Calculated properties

Ga2NP (space group Pmn21), (100) surface, 7.0 Å film by GGA-PBEsol -> calculated band gap 1.9 eV
monoclinic ordered MgAl0.5In0.5PO5 (space group P21, #4), neutral lithium at an interstitial site (Li_{i}), 32-atom cell by MS2 -> calculated widest gap near the Fermi level 3.402 eV, calculated gap between filled and empty levels 0.000 eV
rhombohedral Sb2Se3 (space group R-3m), sheet, 2 layers by r2SCAN+D3(BJ) -> calculated smallest direct gap 0.526 eV; vs lab value: bulk Sb2Se3 (phase not stated): smallest direct gap 1.17 eV (polycrystal, stoichiometric)
trigonal CdS3Se3Zn5 (space group P3m1, #156) by GGA-PBEsol -> bulk modulus 68 GPa
orthorhombic B4LuRu (space group Pbam, #55), (010) surface plane, 5.7 Å film by GGA-PBE -> density of states within about 0.2 eV of the Fermi level 0.382 states/eV per atom
rhombohedral ordered Na0.5Li0.5NbO3 (space group R3, #146) by GGA-PBEsol -> volume 12 Å³ per atom
tetragonal ordered Sn0.5Si0.5O2 (space group P-421m, #113), (100) surface plane, 4.5 Å film by GGA-PBEsol -> ionization energy 8.0 eV
trigonal ordered ZrS1.5Se0.5 (space group P3m1, #156), neutral selenium on the sulfur site (SeS) (site 3 of 3), 24-atom cell by PBE+D3(BJ) -> mean outward shift of the defect site's first shell of neighbours 0.068 Å, largest shift of a host atom 0.275 Å
Ti2CGe MAX phase (space group P63/mmc), Zr substituting for Ti, 1 in 16 by PET-OMAD-S (machine-learned potential) -> substitution energy 0.3 eV
orthorhombic Mo2NbW (space group Cmm2, #35), neutral tungsten-site vacancy (VW), 36-atom cell, from the pure elements by MACE-MPA-0 (machine-learned potential) -> formation energy 3.7 eV
ScIn2AlN4, (010) film, about 8 Å thick (on the ordered crystal's own axes) by GGA-PBE -> electron affinity 3.6 eV
CoFe, (110) film, about 8 Å thick by GGA-PBE -> density of states within about 0.2 eV of the Fermi level 0.674 states/eV per atom, spin polarisation near the Fermi level -54.57 %, largest spin moment on one atom 2.902 μB
Ta2TiVO8 (space group Cm) by HSE -> magnetic moment 0.2 μB per atom
Ga4AlP3As2 (space group Cm), neutral P vacancy (next to 2 Al and 2 Ga), 30-atom cell by r²SCAN (remark: doubtful: the moment doesn't fit the electron count, so bands are partly filled on this k-mesh) -> net spin moment of the cell 0.756 μB, largest spin moment on one atom 0.087 μB
rhombohedral CdPbSeTe (space group R3m, #160), (11-20) surface plane, 8.7 Å film by GGA-PBE -> calculated smallest direct gap 1.851 eV
scheelite-type PbWO4 (space group I41/a), (001) surface, 6.1 Å film by GGA-PBE -> ionization energy 7.3 eV
rutile-type O2Zr (space group P42/mnm, #136), (001) surface plane, 8.1 Å film by SevenNet-0 (machine-learned potential) -> surface energy 1.7 J/m²; vs lab value: O2Zr (monoclinic, P21/c): mean surface energy 2.9 J/m² (surface enthalpy, hydrated surface, averaged over facets, calorimetry on nanoparticles)
rhombohedral CHf2O (space group R-3m, #166) by LDA (remark: doubtful: it includes the strain energy of another functional's geometry) -> formation energy -2.1 eV per atom
trigonal ordered Cd0.5Hg0.5S0.5Se0.5 (space group P3m1, #156) by HSEsol -> calculated band gap 0.6 eV
InGa2Sb3 (space group Imm2) by GGA-PBEsol (remark: doubtful) -> elastic Debye temperature 224.8 K
trigonal CHfMo (space group P3m1, #156), hafnium-site zirconium (ZrHf), 1 in 9 by r2SCAN+rVV10 -> density of states within about 0.4 eV of the Fermi level 0.520 states/eV per atom
NaCl-type BiSc, (001) surface plane, 11.9 Å film by GGA-PBEsol -> mean distance to the nearest neighbour 2.933 Å, distance between the film's outermost nuclei 9.274 Å, shortest distance between two atoms 2.882 Å
TaSnS2Se2 (space group Pm) by PBE+D3(BJ) -> density of states within about 0.2 eV of the Fermi level 0.415 states/eV per atom
hexagonal As2AuBa2Pt (space group P-6m2, #187) by r²SCAN -> density of states within about 0.2 eV of the Fermi level 0.299 states/eV per atom